DFT results

Crystal	Symmetry	Functional	Result
Sr8Zr3TiGe4O24	Pm-3m	DFT (r2SCAN)	density 5.77 g/cm³; energy above competing phases 10 meV/atom; cohesive energy 6.03 eV/atom
Ti₃Nb₃SbTe₁₃	No. 160	r2SCAN+rVV10	density 7.64 g/cm³; energy above competing phases 39 meV/atom; cohesive energy 4.12 eV/atom
Pt₂Ag₂B	No. 194	DFT (r2SCAN)	density 14.05 g/cm³; energy above competing phases 41 meV/atom; cohesive energy 4.79 eV/atom; states at Fermi level 0.54 per eV per atom
ZnInSbTe	Cc	r2SCAN+rVV10	density 5.67 g/cm³; energy above competing phases 47 meV/atom; cohesive energy 2.73 eV/atom
Bi₂Te	No. 164	DFT (r2SCAN)	density 8.33 g/cm³; energy above competing phases 5 meV/atom; cohesive energy 2.43 eV/atom; states at Fermi level 0.04 per eV per atom
SrPb₂Zn₃W₂O₁₂	No. 142	r2SCAN+U	density 7.84 g/cm³; energy above competing phases 27 meV/atom
Ruddlesden–Popper Ba₃Zr₂O₇	-	DFT (r2SCAN)	density 6.08 g/cm³; energy above competing phases -1 meV/atom; cohesive energy 6.59 eV/atom
Mo₁₉Si₅	No. 47	DFT (r2SCAN)	density 9.17 g/cm³; energy above competing phases 41 meV/atom; cohesive energy 5.66 eV/atom; states at Fermi level 0.51 per eV per atom